First-principles data

clean GaAs(110) surface, surface Ga atom (bonded to 3 As, and to N of the adsorbate; 0.1 Å below the adsorbate-free surface's top heavy atom) beside the adsorbed product of the step SiMe3(NMe2) → SiMe3* + NMe2*, adsorbed at an areal density of 0.74/nm² by r²SCAN+rVV10 (remark: the product may have lower forms) → smallest bond length d(Ga–As) 2.44 Å, Ga-As bond length (max) 2.54 Å, surface–adsorbate Ga–N bond length 1.87 Å